Calculated properties

Crystal & Symmetry & Case & Functional & Result \\
\hline
MgTe & Fm-3m & - & PET-OMAD-S (machine-learned potential) & polycrystalline shear modulus in the Voigt-Reuss-Hill approximation 30.86 GPa; Hill Young's modulus EH 77.43 GPa; stiffness matrix element C11 104.2 GPa; stiffness matrix element C12 26.79 GPa; stiffness matrix element C44 26.51 GPa; maximum zone-centre phonon frequency ω_max of the modelled cell 179.2 cm^-1 \\
orthorhombic AlPd2Mg2 & Immm & - & LDA & N(E) within ~0.2 eV of EF 0.374 states/eV per atom \\
FeCo4Mn & P6/mmm & -2.4% uniaxial strain along [0001] & SevenNet-0 (machine-learned potential) & volume per atom 11.0 Å³ per atom \\
tetragonal ZnMgSi2P4 & I-4 & - & PBEsol & B0 84 GPa \\